Formula  Space group  Method  Result
KFePdF6  P42/mmc  r2SCAN linear response  magnon bandwidth by linear response 293 meV; Curie-Weiss temperature by linear response -427 K; magnon speed by linear response 33.6 km/s
KFeS2  C2/c  r2SCAN linear response  magnon bandwidth by linear response 237 meV; Curie-Weiss temperature by linear response -2307 K; magnon speed by linear response 97.9 km/s
FeLaSrO₄  P4/mmm  r2SCAN linear response  magnon bandwidth by linear response 131 meV; Curie-Weiss temperature by linear response -1088 K; magnon speed by linear response 49.1 km/s
KFeO2  I-42d  r2SCAN linear response  magnon bandwidth by linear response 173 meV; Curie-Weiss temperature by linear response -1424 K; magnon speed by linear response 52.4 km/s
BaCoS2  I-42d  r2SCAN linear response  magnon bandwidth by linear response 72 meV; Curie-Weiss temperature by linear response -236 K; magnon speed by linear response 24.2 km/s
FeCoF₆  P1̄  r2SCAN linear response  magnon bandwidth by linear response 87 meV; Curie-Weiss temperature by linear response -527 K; spin-wave stiffness by linear response 1613 meV Å²; mean-field Curie temperature by linear response 624 K
CuCa₂O₃  Pmmm  r2SCAN linear response  magnon bandwidth by linear response 473 meV
CuSr₂O₃  Immm  r2SCAN linear response  magnon bandwidth by linear response 502 meV; Curie-Weiss temperature by linear response -323 K; magnon speed by linear response 286.2 km/s
Ca3Fe2O5Br2  Cmmm  r2SCAN linear response  magnon bandwidth by linear response 144 meV; Curie-Weiss temperature by linear response -1275 K; magnon speed by linear response 52.2 km/s
CoSr₂O₂Cl₂  I4/mmm  r2SCAN linear response  magnon bandwidth by linear response 72 meV; Curie-Weiss temperature by linear response -315 K; magnon speed by linear response 30.6 km/s
RuLiO₃  R32  r2SCAN linear response  magnon bandwidth by linear response 253 meV; Curie-Weiss temperature by linear response -1013 K; magnon speed by linear response 74.8 km/s
CuTlO₃  R3c  r2SCAN linear response  magnon bandwidth by linear response 397 meV; Curie-Weiss temperature by linear response -674 K; magnon speed by linear response 134.4 km/s